Simulation summary

PBEsol ΔSCF on r2SCAN geometries run on molybdenite (molybdenum(IV) sulfide) (space group P63/mmc), pair made of a Re atom occupying a Mo lattice site and a Se atom occupying a S lattice site, 2H polytype, at the measured lattice, charge +1, atom: Se with 1 Re at 2.50 Å, 2 Mo at 2.52 Å and 7 S at 3.16 to 3.22 Å, part of the defect (remark: such values missed their lab check, which had only other elements) finished: Se 3d core-level binding energy shift relative to substitutional Se on the S site in charge state 0 = 0.64 eV
r2SCAN ΔSCF on HSE06+D3(BJ) geometries run on amorphous HfO2 on monolayer WSe2, Se atom (bonded to 3 W at 2.49 to 2.52 Å; 3.0 Å from the defect's centre; 1.7 Å into the monolayer WSe2 from the interface) at an O dangling bond (backed by two Hf) with Cl in place of the O (charge 0; 0.9 Å into the amorphous HfO2 from the interface) in a stack (remark: atoms' shifts narrowly missed their lab check; one small model of the interface) finished: XPS binding-energy shift of Se 3d from the same atom's defect-free value = -0.17 eV
r2SCAN ΔSCF run on zinc monoselenide, Se-on-Zn antisite, charge 0, atom: Se with 3 Zn at 2.37 to 2.38 Å, 3.3 Å from the defect (remark: such values missed their lab check, which had only other elements) finished: Se 3d core-level binding energy shift from the defect-free crystal = -0.83 eV, initial-state Se 3d binding-energy shift with respect to the pristine crystal = -0.89 eV, screening contribution to the Se 3d binding-energy shift with respect to the pristine crystal = 0.06 eV
PBEsol ΔSCF on r2SCAN geometries run on 2H-tungsten(IV) selenide, pair made of a Re atom occupying a W lattice site and a vacancy on the Se sublattice, 2H polytype, at the measured lattice, charge -1, atom: Se with 1 Re at 2.47 Å and 2 W at 2.49 Å, 2.5 Å from the defect (remark: such values missed their lab check, which had only other elements) finished: Se 3d core-level binding energy shift from the defect-free crystal = -0.42 eV